Computed values

Compound  Symmetry  System  Functional  Remark  Density of states within about 0.2 eV of the Fermi level [states/eV per atom]
ScZn2Ga2 intermetallic  I4/mmm  (100) surface, 7.8 Å slab  OFR2  doubtful  0.629